Task: estimate the DFT (r2SCAN) result for an O vacancy holding two H (charge +1; as two H on metals; the missing O was bonded to 2 In and 2 Zn; nearest metals Zn at 2.1 Å, In at 2.3 Å, In at 2.5 Å, In at 3.0 Å and Zn at 3.3 Å) in amorphous ternary oxide containing indium and zinc in a mole ratio of 2 to 1 (remark: not checked against measurements; a learned potential made the glass; the structure isn't a minimum in HSE06; this form is never the stable one in HSE06).
Answer: participation ratio of the spin (as a share of a cell of about 170 atoms) 0.165